{"compound": "H₂O₂ adsorbed on Cl-terminated Si(111), with one Cl on each top Si atom", "system": "coverage 0.87 per nm², reacted: split into OH2 (unbound) and O (on Si), 1 O-O and 1 O-H bonds opened and 1 O-H bond formed", "method": "RPBE-D3//r2SCAN+rVV10", "remark": "not checked against measurements; other products may be lower", "reactive chemisorption energy, gas-phase reference (negative = exothermic) [eV]": -3.77}
{"compound": "gallium antimonide", "space_group": "F4̄3m", "system": "O_i at the 30° Ga-core Shockley partial, Burgers vector 1/6⟨112⟩, line along ⟨110⟩, glide plane (111), core structure: glide set, with its core atoms paired along the line, one defect per 17.3 Å of line", "method": "DFT-r2SCAN", "d_NN(O), bulk, q = 0 [Å]": 1.81, "Löwdin atomic charge on O in the bulk (q = 0) [e]": -0.79, "relaxation volume in the bulk, charge state 0 [Å^3]": 14.4}
{"compound": "Si on Hf's site near the interface of Hf0.5Zr0.5O2/SiO2 on Si(001)", "system": "0.8 Å into the amorphous SiO2 from interface 2, the first interface of SiO2 with Hf0.5Zr0.5O2, at a site bonded to 5 O", "method": "DFT-r2SCAN", "remark": "one site in one model; shallow levels aren't counted; includes a wider rearrangement of the stack", "single stable charge state over the full range of E_F in the Si gap [e]": 0.00}
{"compound": "clean (0001) surface of titanium", "system": "surface Ti atom (bonded to 10 Ti, and to 2 C, 2 O and Mo of the adsorbate; 0.1 Å below the adsorbate-free surface's top heavy atom) beside reacted Mo(CO)6 (split into C4MoO4 (on Ti), C (on Ti), O (on Ti) and CO (on Ti)), coverage 0.84 per nm²", "method": "r2SCAN+rVV10", "remark": "other products may be lower", "Ti-Ti bond length (min) [Å]": 2.72, "longest Ti-Ti bond distance [Å]": 3.78, "minimum Ti–C bond distance to the adsorbed species [Å]": 2.09, "d_max(Ti–C) to the adsorbate [Å]": 2.15, "minimum Ti–O bond distance to the adsorbed species [Å]": 2.16, "d_max(Ti–O) to the adsorbate [Å]": 2.20}
{"compound": "Cl at the Ru(0001)/Ta-terminated WC-type TaN(0001) coincidence interface", "system": "one solute atom per 1.01 nm², matched at 16:13 surface cells, rotated by 13.9°, TaN strained by 2.2% and 2.2%", "method": "DFT-PBEsol", "remark": "the same calculation in r2SCAN missed its lab check; an idealized interface, with no sites tried inside the TaN; the conductor would break within itself first", "Rice-Wang change in work of separation per solute atom, solute on the Ru fracture surface (negative if embrittling) [eV]": -4.75}
{"compound": "aqueous [Mg(C2H4NO2)(OH)(H2O)3]", "system": "octahedral, singlet, ligand bound by 1 amine N and 1 carboxyl O; ligand, in any protonation state: glycinate", "method": "ωB97M-V/SMD//B3LYP-D4 with no outer waters", "Wiberg bond index (WBI) for Mg–O(carboxyl)": 0.10, "Mg–N(amino) WBI": 0.10, "Mg–OH Wiberg bond index": 0.13, "Mg–O_w Wiberg bond index (min)": 0.06, "maximum Mg–OH₂ Wiberg bond index": 0.09}
{"compound": "the reaction Si2H6* → SiH3SiH2* + H* on Ru/Si-terminated CsCl-type RuSi(110) precovered with 2.1 tmm per nm²", "system": "0.97 nm² cell, tmm: trimethylenemethane", "method": "rev-vdW-DF2", "remark": "this method missed its lab check on clean surfaces' barriers; an adsorbate has partly split; it may split as it lands", "barrier height from the adsorbed reactant to the transition state [eV]": 0.52}
{"compound": "β-Si3N4(0001) with 6.0 NH2 and 6.0 NH per nm²", "system": "etch step (*N)GeF3 + HF(g) → *NH + GeF4(g) (HF breaking the last Ge-N back bond; once the site has reacted with 2 HF; Ge in place of the reacting Si atom; the site also has a dative bond to *NH; the site also has a dative bond to *NH2), 1.50 nm² cell", "method": "RPBE//r2SCAN+rVV10", "remark": "not checked against measurements; other bonds change too; the reference surface relaxed to a lower form", "ΔE_rxn with reactants and products at infinite separation [eV]": -0.29}
{"compound": "threefold-coordinated Ge with two Si and one Ge neighbours and an unpaired dangling bond, near SiO₂ on relaxed Si₀.₂₅Ge₀.₇₅(001)", "system": "0.9 Å into the Si0.25Ge0.75 from interface 1, total charge 0, reaction: Ge• + H2O → Ge-OH + H", "method": "DFT-r2SCAN", "remark": "one path at one site in one model; the released atom ends up bonded, not free; not checked against measurements", "energy of the reaction-path starting point relative to the neutral dangling bond and H₂O at infinite separation [eV]": -0.20, "saddle-point energy relative to the neutral dangling bond and H₂O at infinite separation [eV]": 0.79}
{"compound": "a free-standing (001) film of 10 cation layers cut from rutile (P42/mnm) TiO2", "system": "2×2 cell, with 4 HF taken up on each face per 84 Å² cell", "method": "PBEsol on r2SCAN+rVV10 geometries", "remark": "not checked against measurements; these methods wrongly put other TiO2 phases below rutile", "energy relative to bulk rutile (P42/mnm) and isolated HF at 0 K [meV per cation]": -12.1}
{"compound": "aqueous Ti-O scission with F⁻ as the etching species (Ti(OH)₃-OTi(OH)₃ cluster for TiO₂)", "system": "1 further explicit water, etchant at 1 mol/L, a path on which the metal first binds the new group", "method": "ωB97M-V/C-PCM//B3LYP-D4", "remark": "this method missed its lab check; includes the metal's uptake of water; the metal may hold too few waters; with so few waters the separated reactants lie too high, so the etchant seems too reactive; forms with a further bridge, which can be much lower, were left out", "complexation free energy at 25 °C (reactant complex minus separated reactants) [kJ/mol]": -34.5, "relative Gibbs energy of TS1 (Ti-F formation, 25 °C, separated reactants taken as zero) [kJ/mol]": -22.7, "ΔG of the intermediate vs. separated reactants (bond intact, new ligand other than H2O on the metal, 25 °C) [kJ/mol]": -61.2, "free energy of the second transition state (Ti–O bond breaking) relative to the isolated reactants at 25 °C [kJ/mol]": -22.4, "ΔG_PC relative to isolated reactants (T = 25 °C) [kJ/mol]": -28.1}
{"compound": "wurtzite AlN with Mg on 12.5% of the cation sites and Hf on 12.5% of the cation sites, with the dopants filling whole columns along c", "system": "stress-free, Al36Mg6Hf6N48 cell, lowest unconstrained path found for polarization reversal in 48 formula units", "method": "r2SCAN+rVV10", "remark": "not checked against measurements", "barrier height for polarization switching [meV per formula unit]": 74.3}
{"compound": "a-InGaZnO (In:Ga:Zn = 1:4:1)", "system": "O atom (neighbours Ga at 1.85 Å (which has 4 O), Ga at 1.87 Å (4 O), In at 2.28 Å (6 O); 2.49 Å from the defect) at an O vacancy (charge 0; the missing O was bonded to 2 Ga and 1 Zn; nearest metals Ga at 1.6 Å, Zn at 1.7 Å, Ga at 2.2 Å, Ga at 2.6 Å and In at 3.3 Å)", "method": "DFT-r2SCAN", "remark": "such values missed their lab check; a learned potential made the glass; the sign means little, as η is near 1", "¹⁷O QCC (C_Q) [MHz]": 3.83, "electric field gradient asymmetry parameter": 0.91}
{"compound": "aluminum", "space_group": "Fm3̄m", "system": "randomly distributed substitutional Ga on Al sites, 5.8 per 100 lattice sites, atoms at rest, averaged over directions", "method": "r2SCAN + Kubo-Greenwood on PBEsol geometries", "ρ_res [μΩ cm]": 1.3, "concentration-normalised residual resistivity of the defects [μΩ cm per % of sites]": 0.23}
{"compound": "α-quartz SiO₂(0001) with 9.7 geminal silanols per nm²", "system": "reaction O-H* + SiH3(NiPr2) → O-SiH3* + HNiPr2 (first ligand exchange), 1.44 nm² cell", "method": "r2SCAN+rVV10", "remark": "this method missed its lab check on barriers; the saddle covers only part of the step", "surface reaction barrier from the adsorbed reactant, E_act [eV]": 0.17, "ΔE_TS with reactants at infinite separation as reference [eV]": -0.52, "activation energy of the reverse reaction starting from the adsorbed products [eV]": 0.45, "energetic span δE, max(E_j − E_i) with state j after state i, desorption included [eV]": 0.37}
{"compound": "gaseous Zr(OiPr)2", "system": "name: diisopropoxozirconium", "method": "binary-encounter-Bethe (BEB) theory on G0W0 levels//ωB97X-D3(BJ)", "remark": "not checked against measurements; a ground state's spin is unsure; spin-contaminated", "total EI cross section (50 eV) [Å²]": 26.1, "total EI cross section (70 eV) [Å²]": 27.3, "total EI cross section (100 eV) [Å²]": 26.4, "total EI cross section (200 eV) [Å²]": 20.9, "total EI cross section (500 eV) [Å²]": 12.3, "total EI cross section (1000 eV) [Å²]": 7.44}